DFT results

wurtzite AlN with Mg on 8.33% of the cation sites and Ti on 8.33% of the cation sites, (0001) film at -1% biaxial strain, one quasi-random Al40Mg4Ti4N48 cell, single domain by r2SCAN meta-GGA (remark: not checked against measurements) -> elastic constant C11 383 GPa, elastic constant C12 152 GPa, elastic constant C13 115 GPa, elastic constant C33 341 GPa, elastic constant C44 108 GPa
clean TiN(100), reaction [C5H7O2]* + Ru(chd)(CO)3 → [C5H7O2]Ru(chd)(CO)2* + CO (Ru(chd)(CO)3 = tricarbonyl(1,3-cyclohexadiene)ruthenium) at a full inhibitor layer of acetylacetone (enol) (bound by Hacac → C5H7O2* + ½ H2; 3.4 per nm²), less one molecule per cell,, 10 Pa gas pressure, 1.78 nm² cell by transition-state theory on rev-vdW-DF2//r²SCAN+rVV10 (remark: not checked against measurements; from a constrained structure, not a true saddle; its electronic state is in doubt; the final products' energy is unknown; with estimated vibrations) -> log10 of the net rate per site in s⁻¹, ignoring competing reactions (150 °C) -28.3, log10 of the net rate per site in s⁻¹, ignoring competing reactions (250 °C) -23.2, log10 of the net rate per site in s⁻¹, ignoring competing reactions (350 °C) -19.8